Rb2Ag2ZrSe2S2 (C2)
functional: r2SCAN+rVV10
calculated energy gap: 2.2 eV

InNpBr4 (C2/c)
functional: r2SCAN+rVV10
calculated energy gap: 1.7 eV

TiTa2Te6 (C2/m)
functional: DFT-HSE06
calculated energy gap: 0.0 eV

NaTlP2O6 (C2/c)
functional: DFT-HSE06
calculated energy gap: 5.4 eV

NiCoCr4S8 (F-43m)
functional: DFT-r2SCAN
calculated energy gap: 0.3 eV

MgMn2Se3 (Immm)
functional: DFT-r2SCAN
calculated energy gap: 1.7 eV

TaVTe4 (P2/m)
functional: DFT-HSE06
calculated energy gap: 0.0 eV

Cs2NaTl3Br6 (C2/m)
functional: DFT-HSE06
calculated energy gap: 3.9 eV